Within PET-OMat-S (machine-learned potential), B substituting for Cu in chalcopyrite CuGaS2 (space group I-42d) (1 in 8) is found to have a substitution energy of 3.16 eV.
Lutetium substituting for yttrium (LuY) in Y₂CuO₄ (space group No. 64) (on 1 of 8 sublattice sites) was studied in DFT-r2SCAN, where its substitution energy equals 0.15 eV.
Nickel substituting for platinum (NiPt) in C15 LaPt₂ (space group No. 227) (on 1 of 16 sublattice sites) was studied in PET-OMat-S (machine-learned potential), where its substitution energy equals 0.98 eV.
P substituting for C (site 4 of 6) in Sn3Si5C6Ge2 (space group P1) (1 in 12) was studied in optB86b-vdW (remark: doubtful: it includes the strain energy of another functional's geometry), where its substitution energy equals 0.10 eV.
Scandium substituting for hafnium (ScHf) (site 2 of 3) in Hf₃TaAl₂C₂ (space group No. 156) (on 1 of 12 sublattice sites) was studied in DFT-PBEsol, where its substitution energy equals 0.52 eV.
Vanadium substituting for niobium in cation-ordered rock-salt Li₃NbO₄ (on 1 of 4 sublattice sites) was studied in DFT-PBEsol, where its substitution energy equals 1.25 eV.
Within MS1, P substituting for B in AlB2-type ZrB2 (space group P6/mmm) (1 in 16) (remark: doubtful: it includes the strain energy of another functional's geometry) is found to have a substitution energy of 2.23 eV.
Gold substituting for platinum (AuPt) in RhPtSi (space group No. 216) (on 1 of 8 sublattice sites) was studied in DFT-r2SCAN, where its substitution energy equals 1.13 eV.
Within BEEF-vdW, Cd substituting for Al (9-fold site) in PdAl5 (space group I4/mcm) (1 in 40) is found to have a substitution energy of 0.52 eV.
Molybdenum substituting for silicon (MoSi) in TaSi₂ (space group No. 151) (on 1 of 18 sublattice sites) was studied in r2SCAN+SOC, where its substitution energy equals 2.22 eV.
Within PET-OMAD-S (machine-learned potential), cadmium substituting for silver (CdAg) in stannite Ag₂ZnSnS₄ (on 1 of 8 sublattice sites) is found to have a substitution energy of -0.47 eV.
Within r2SCAN+rVV10, antimony substituting for sulfur (SbS) (next to 1 Be and 3 Zn) in BeCdZn₂S₄ (space group No. 160) (on 1 of 16 sublattice sites) (remark: doubtful: it includes the strain energy of another functional's geometry) is found to have a substitution energy of 3.89 eV.
Bismuth substituting for sulfur (BiS) in Zr₅S₂Se₈ (space group No. 2) (on 1 of 4 sublattice sites) was studied in BEEF-vdW (remark: doubtful: it includes the strain energy of another functional's geometry), where its substitution energy equals 3.05 eV.
Antimony substituting for tellurium (SbTe) in Sn₃S₃Se₂Te (space group No. 1) (on 1 of 4 sublattice sites) was studied in r2SCAN+D3(BJ), where its substitution energy equals 0.93 eV.
Antimony substituting for bismuth (SbBi) in BaCuBiTe₃ (space group No. 2) (on 1 of 6 sublattice sites) was studied in MACE-MPA-0 (machine-learned potential), where its substitution energy equals 0.34 eV.
Within vdW-DF3-opt1, copper substituting for zinc (CuZn) (5-fold site) in Sr₂ScPt₄Zn₃ (space group No. 21) (on 1 of 9 sublattice sites) (remark: doubtful: it includes the strain energy of another functional's geometry) is found to have a substitution energy of 0.68 eV.
Within r2SCAN+SOC, a substitutional lead dopant (PbAg) in face-centered cubic Ag (on 1 of 27 sublattice sites) (remark: doubtful) is found to have a substitution energy of 0.36 eV.
Phosphorus substituting for sulfur (PS) (site 2 of 3) in In₆TeS₃Se₂ (space group No. 156) (on 1 of 9 sublattice sites) was studied in vdW-DF2 (remark: doubtful: it includes the strain energy of another functional's geometry), where its substitution energy equals 1.61 eV.
Zirconium substituting for lanthanum (ZrLa) in LaRuPdSi₂ (space group No. 119) (on 1 of 9 sublattice sites) was studied in DFT-r2SCAN, where its substitution energy equals 0.80 eV.
Within DFT-r2SCAN, a substitutional iridium dopant (IrSi) in diamond cubic Si (on 1 of 54 sublattice sites) (remark: doubtful) is found to have a substitution energy of 0.21 eV.
Antimony substituting for sulfur (SbS) (site 3 of 3) in Rb₂Ag₄S₃ (space group No. 12) (on 1 of 12 sublattice sites) was studied in DFT-PBEsol, where its substitution energy equals 1.68 eV.
Within TM, arsenic substituting for sulfur (AsS) in Cs₂WSBr₅ (space group No. 107) (on 1 of 4 sublattice sites) (remark: doubtful: it includes the strain energy of another functional's geometry) is found to have a substitution energy of 1.62 eV.
Silicon substituting for phosphorus (SiP) (site 1 of 6) in In₄Ga₃P₆As (space group No. 160) (on 1 of 18 sublattice sites) was studied in DFT-HSE06 (remark: doubtful: it includes the strain energy of another functional's geometry), where its substitution energy equals 1.81 eV.
Within r2SCAN+D3(BJ), oxygen substituting for sulfur (OS) in BaAu₂SnS₄ (space group No. 23) (on 1 of 16 sublattice sites) (remark: doubtful: it includes the strain energy of another functional's geometry) is found to have a substitution energy of -0.58 eV.
Within SevenNet-0 (machine-learned potential), gallium substituting for germanium (GaGe) (8-fold site) in Y₄Ni₂SnGe₄ (space group No. 2) (on 1 of 12 sublattice sites) is found to have a substitution energy of 0.29 eV.
Calcium substituting for titanium (CaTi) in β-Ti₃Au (on 1 of 24 sublattice sites) was studied in DFT (LDA) (remark: doubtful: it includes the strain energy of another functional's geometry), where its substitution energy equals 2.15 eV.
Within r2SCAN+D3(BJ), W substituting for Ta (next to 8 Ta) in Ta8Pt (space group Fmmm) (1 in 32) (remark: doubtful: it includes the strain energy of another functional's geometry) is found to have a substitution energy of -0.19 eV.
Within PET-OMat-S (machine-learned potential), phosphorus substituting for nitrogen (PN) in Ti₄SnSiN₂ (space group No. 187) (on 1 of 8 sublattice sites) is found to have a substitution energy of 2.51 eV.
Within r2SCAN+rVV10, Cr substituting for Al (6-fold site) in sillimanite (Al2SiO5) (space group Pnma) (1 in 8) is found to have a substitution energy of 2.42 eV.
Within r2SCAN+SOC, indium substituting for gold (InAu) (5-fold site) in La₂PdAu₃Ge₄ (space group No. 99) (on 1 of 12 sublattice sites) (remark: doubtful: it includes the strain energy of another functional's geometry) is found to have a substitution energy of 0.95 eV.
Within r2SCAN+D3(BJ)-ATM, germanium substituting for aluminum (GeAl) (next to 6 Pt and 6 W) in WPtAl (space group No. 119) (on 1 of 8 sublattice sites) (remark: doubtful: it includes the strain energy of another functional's geometry) is found to have a substitution energy of 1.04 eV.
Manganese substituting for rhodium (MnRh) in CaRhN (space group No. 131) (on 1 of 8 sublattice sites) was studied in PET-OMat-S (machine-learned potential), where its substitution energy equals 0.01 eV.